First-principles data

PBE+D4 predicts that CdMg3O5Zn in Cm has an electron effective mass of 0.27 m0.
revPBE+D3(BJ) gives Cd4MgO6Zn in C2 an electron effective mass of 0.09 m0.